4H-silicon carbide, pair made of a N interstitial defect and Cl replacing C, 4H polytype, charge -1, spin 1/2, on the hexagonal site of C, about Cs symmetry, nucleus: N with 3 Si at 1.77 to 1.85 Å, part of the defect, 4.09 Å from the atom with the most spin | HSE06 | principal component of A(¹⁴N) with the smallest absolute value 0.85 MHz | nitrogen-14 hyperfine interaction tensor eigenvalue with the middle absolute value 0.86 MHz | A(¹⁴N) principal value (largest in magnitude) 1.63 MHz | core-polarization contribution to the ¹⁴N isotropic hyperfine coupling constant -0.19 MHz
alpha-alumina [R-3c], pair made of Zn replacing Al and C replacing O, charge 0, spin 1/2, about C1 symmetry, nucleus: Al with 5 O at 1.87 to 1.98 Å and 1 C at 1.94 Å, 1.94 Å from the atom with the most spin | DD-PBE0 on HSE06 geometries (remark: this charge is never the stable one) | e²qQ/h of ²⁷Al -12.4 MHz | integrated spin magnetization in the atom's Voronoi volume -0.001 electrons
vacant O site near the boundary between non-crystalline ZrO2 and non-crystalline Al2O3, 1.8 Å into the amorphous ZrO2 from interface 1 | HISS (remark: one site in one model; shallow levels aren't counted; a lower structure may be missing) | most stable defect charge state with the Fermi energy at the amorphous ZrO2 valence-band edge 2 e | stable charge q with the Fermi energy at the amorphous ZrO2 conduction-band edge 0.00 e
Si(100)-(2×1), with one F on each dimer atom, C atom (in C6H15O3Si; bonded to 3 H and C; one of 3 alike) of reacted Si(OEt)4 (split into C6H15FO3Si (with F from the slab, with no bond to the surface) and C2H5O (on Si)), coverage 0.85 per nm² | PBEsol ΔSCF on r2SCAN+rVV10 geometries (remark: not checked against measurements; other products may be lower) | C 1s BE shift relative to C bonded to 3 H and C in isolated gas-phase Si(OEt)4 -0.21 eV
ruthenium (Ru) [P63/mmc], Si_Ru + H_i defect complex, 96-site supercell, 4.46 Å apart, sharing 1 host neighbour, H beside 6 Ru | r2SCAN (remark: not checked against measurements) | binding energy of the complex (positive if association is favoured) 0.006 eV
GaN(10-10) with all top-layer Ga and N atoms singly terminated by NH2 and H, respectively, etch step *NH + HBr(g) → Br (held as an anion, near the surface but with no covalent bond to it) + *NH-H (HBr splitting its H-Br bond), 0.99 nm² cell | r2SCAN+rVV10 (remark: the saddle covers only a later part of the step; the saddle may be that of another motion; charges from the smooth valence density) | Σq_Bader (gas-derived atoms, TS) -0.23 e
rocksalt lead selenide [Fm-3m], Gd replacing Pb | r2SCAN+rVV10 | net atomic charge of Gd from Bader analysis, defect charge state +1 1.86 e
the reaction W(CH3)6(g) + 12 N2O(g) → W(s) + 6 CO2(g) + 9 H2(g) + 12 N2(g) | ωB97M-V with measured sublimation enthalpies (remark: this method missed its lab check) | reaction enthalpy ΔH at T = 298 K -37.62 eV
amorphous Ga-Zn oxide (Ga:Zn = 5:1), 14 non-hydroxyl O atoms (those within 4 Å of the defect) at interstitial H (charge +1; as a hydroxyl; nearest metals Ga at 2.5 Å, Ga at 2.6 Å, Ga at 2.6 Å, Ga at 2.7 Å and Ga at 3.3 Å) | r2SCAN (remark: not checked against measurements; a learned potential made the glass; includes a lasting rearrangement of the glass; without the cell's charged background, about 0.2 eV higher per unit of positive charge) | initial-state ⟨EB(defect) − EB(no defect)⟩ for the O 1s level of the same atoms -0.03 eV
aqueous cleavage of the Ge-Ge bond of Ge(OGeH3)3-GeH3 (a cluster model of germanium under its native oxide) by F⁻, 3 further explicit waters, etchant at 1 mol/L, associative path | LC-ωPBE-D3(BJ)/SMD//B3LYP-D4 (remark: this method missed its lab check; no saddle was found, so a constrained structure stands in for it) | ΔG(TS2, Ge–Ge cleavage) vs. separated reactants at 25 °C 155.0 kJ/mol
the Al-terminated θ-CuAl2(110) / 7 atomic planes of Ti-terminated rock-salt TiN(111) / Al-terminated θ-CuAl2(110) junction, listed from the bottom up, matched at 7:19:7 surface cells, strained by up to 1.8%, each crystal's close-packed rows turned from the last one's by 10° then 10° | PBEsol (remark: the same calculation in r2SCAN missed its lab check; an idealized interface; a lead's crystal is distorted beside the interface) | work of adhesion between the lower CuAl2 and the TiN 3.26 J/m²
amorphous Ga-Zn oxide (Ga:Zn = 1:1), Zn atom (bonded to 4 O; 3.26 Å from the defect) at interstitial H (charge +1; as a hydroxyl; nearest metals Zn at 2.4 Å, Zn at 2.5 Å, Zn at 2.5 Å, Ga at 3.0 Å and Zn at 3.0 Å) | HSE06 on r2SCAN geometries (remark: such values missed their lab check; a learned potential made the glass; the sign means little, as η is near 1) | C_Q (e²qQ/h) of ⁶⁷Zn -30.8 MHz
amorphous In-Ga-Zn-O (In:Ga:Zn = 2:3:1), In atom (neighbours O at 2.07, 2.09, 2.13, 2.15 and 2.26 Å; nearest metal Zn at 3.16 Å; 4.34 Å from the defect) at an O vacancy holding one H (charge 0; as H on metal; the missing O was bonded to 2 In and 2 Ga; nearest metals Ga at 2.0 Å, In at 2.1 Å, Ga at 2.2 Å, In at 2.2 Å and Zn at 3.4 Å) | LAK on r2SCAN geometries (remark: a learned potential made the glass; it may ionize in a larger cell; this form is never the stable one in HSE06) | atomic s spin population ρs in the PAW sphere 0.005 electrons | p spin population ρp inside the atom's PAW sphere 0.000 electrons | d-projected spin population within the atomic PAW sphere 0.000 electrons
gaseous TiCpCl2, name: dichloro(cyclopentadienyl)titanium | binary-encounter-Bethe (BEB) theory on G0W0 levels//ωB97X-D3(BJ) (remark: not checked against measurements) | σ_max (total electron-impact ionization) 22.1 Å² | energy of the electron-impact ionisation cross-section maximum 72 eV
H2O2 on Cl/Rh(111) at an Cl precoverage of 6.0 atoms/nm², 1.01 nm² cell | optB88-vdW//rev-vdW-DF2 (remark: the same calculation in rev-vdW-DF2 missed its lab check on clean surfaces; an adsorbed state may be short-lived) | ΔE_ads (negative for stable adsorption) -0.74 eV | shift in adsorption energy vs. the clean surface (positive if weaker) -0.08 eV
amorphous In-Ga oxide (In:Ga = 2:1), O atom (bonded to 3 In and 1 Ga; 3.59 Å from the defect) at interstitial H (charge +1; as a hydroxyl; nearest metals In at 2.3 Å, Ga at 2.4 Å, Ga at 2.7 Å, In at 3.0 Å and In at 3.2 Å) | HSE06 on r2SCAN geometries (remark: such values missed their lab check; a learned potential made the glass) | ¹⁷O C_Q -2.41 MHz